Computed values

Q: What does PW91 give for GeSb2S4 (I-4m2)?
A: The calculated bandgap energy is 0.00 eV.

Task: estimate the GGA-PBEsol result for ZrTiO4 (zirconium titanate) (I-4m2) (+2% biaxial strain parallel to (001), zero out-of-plane strain).
Answer: avg. NN distance rNN 2.002 Å, shortest Ti–neighbor distance in the first coordination shell 1.972 Å and distance from titanium to the furthest atom in its first coordination sphere 2.017 Å